rhombohedral LaGaO3, substitutional N impurity at the O site, in the growth environment that most promotes this defect / r2SCAN with HSE06 band edges / formation energy (EF = Eg/2) 1.97 eV
Cu3POSe3 in Cm, substitutional N impurity at the O site, in the growth environment that most promotes this defect / r2SCAN with HSE06 band edges / formation energy (EF = Eg/2) 0.81 eV
antifluorite Na2S in Fm-3m, interstitial H, in the growth that favours it most / r2SCAN with HSE06 band edges / formation energy (EF = Eg/2) 1.48 eV
Mg2ZnTe3 in Cc, interstitial H, in the growth environment that most promotes this defect / r2SCAN+rVV10 with HSE06 band edges / formation energy (EF = Eg/2) 1.70 eV
NaZnP in P4/nmm, Zn self-interstitial, in the growth environment that most promotes this defect / r2SCAN with HSE06 band edges (remark: further charges may be stable) / formation energy (EF = Eg/2) 3.00 eV
SnGeTe2 in R3m, Ge self-interstitial, in the growth environment that most promotes this defect / r2SCAN+rVV10 with HSE06 band edges (remark: further charges may be stable) / formation energy (EF = Eg/2) 0.83 eV
4H-ZnS, S self-interstitial, in the growth environment that most promotes this defect / r2SCAN with HSE06 band edges / formation energy (EF = Eg/2) 2.26 eV
double perovskite La2ZnTiO6, La-on-Zn antisite, in the growth environment that most promotes this defect / r2SCAN with HSE06 band edges (remark: further charges may be stable) / formation energy (EF = Eg/2) 1.72 eV
CaLaGa3S7 in P2_1, interstitial H, in the growth environment that most promotes this defect / r2SCAN with HSE06 band edges / formation energy (EF = Eg/2) 1.00 eV
CaGeO3 garnet, substitutional Ho impurity at the Ca site, growth environment most conducive to this defect, lattice site 8c (0, 0, 0) / r2SCAN with HSE06 band edges (remark: further charges may be stable) / formation energy (EF = Eg/2) -1.07 eV
Ag2MgSiSe3S in Cm, substitutional Er impurity at the Ag site, in the growth environment that most promotes this defect / r2SCAN with HSE06 band edges (remark: further charges may be stable) / formation energy (EF = Eg/2) 2.45 eV
Mg2Zn3SeS4 in I-4m2, interstitial H, in the growth environment that most promotes this defect / r2SCAN with HSE06 band edges / formation energy (EF = Eg/2) 1.83 eV